Calculated properties

Within r²SCAN, MoGa2 (Cmcm) is found to have an E_f of -0.18 eV/atom.
Fr3TlCl4 (P2/c, No. 13) was studied in r²SCAN+rVV10, where its E_f equals -1.95 eV/atom.
Ta4GeC2S (P-6m2) was studied in r²SCAN, where its E_f equals -0.67 eV/atom.
Within r²SCAN+U, Fe3Sb(PO4)6 (R3, No. 146) is found to have an E_f of -1.96 eV/atom.
Rh4CuGa3 (R-3m, No. 166) was studied in r²SCAN, where its E_f equals -0.63 eV/atom.
Within r²SCAN, CaYAu3 (Cmcm, No. 63) is found to have an E_f of -0.79 eV/atom.
In3GaBi (P2_1/m, No. 11) was studied in r²SCAN+rVV10, where its E_f equals 0.04 eV/atom.
Cs3AgTe2O8 (P-3m1, No. 164) was studied in r²SCAN, where its E_f equals -1.27 eV/atom.
Within r²SCAN+U, Tl2InPuCl6 (P2_1/c, No. 14) is found to have an E_f of -1.64 eV/atom.
Sc3Ir4Si4 (Immm) was studied in r²SCAN, where its E_f equals -1.07 eV/atom.
Within r²SCAN+U, TiNb2O6 (C2, No. 5) is found to have an E_f of -2.99 eV/atom.
Cu2Au5In (I4/mmm, No. 139) was studied in r²SCAN, where its E_f equals -0.06 eV/atom.
Within r²SCAN, BaCa2LaRu (P4/mmm, No. 123) is found to have an E_f of -0.06 eV/atom.
NiRh2PtAl4 (R-3m, No. 166) was studied in r²SCAN, where its E_f equals -0.96 eV/atom.
Hf3ZrO (Pm-3m) was studied in r²SCAN, where its E_f equals -1.11 eV/atom.
Tl5SeBr2F (Cmc2_1, No. 36) was studied in r²SCAN+rVV10, where its E_f equals -0.96 eV/atom.
Cu15Au4Ge (P4/mmm, No. 123) was studied in r²SCAN, where its E_f equals -0.02 eV/atom.
RbCr3Te5 (C2/m) was studied in r²SCAN+rVV10, where its E_f equals -0.63 eV/atom.
Within r²SCAN, Y2TiPt4Al3 (P-4m2, No. 115) is found to have an E_f of -1.15 eV/atom.
Within r²SCAN, TlCd2PaO6 (R3, No. 146) is found to have an E_f of -2.01 eV/atom.
Within r²SCAN, AlV4Se8 (F-43m, No. 216) is found to have an E_f of -0.97 eV/atom.
LiBa3N (P63/mmc) was studied in r²SCAN+rVV10, where its E_f equals -0.40 eV/atom.
Ba4NpSe6 (R-3c, No. 167) was studied in r²SCAN+rVV10, where its E_f equals -2.21 eV/atom.
TlMnScSe3 (Cmcm, No. 63) was studied in r²SCAN+rVV10, where its E_f equals -1.25 eV/atom.